DFT results

Compound	Space group	System	Method	Result
Al6Co2Ni3Ru	P2/m	indium at the aluminum position (In_{Al}) (site 2 of 3), dopant: In, 8.33%	HSE06	near-Fermi-level density of states (DOS, window half-width ≈ 0.4 eV) 0.253 states/eV per atom; spin polarisation in the vicinity of the Fermi level -1.38 %; max. atomic spin moment m_s 1.437 μB
B2 NiMn	Pm-3m	Pt substituting for Mn, 1 in 16	r2SCAN	near-Fermi-level density of states (DOS, window half-width ≈ 0.4 eV) 0.460 states/eV per atom; spin polarisation in the vicinity of the Fermi level -30.72 %; net magnetic moment of the simulation cell (spin only) 71.5 μB; max. atomic spin moment m_s 3.851 μB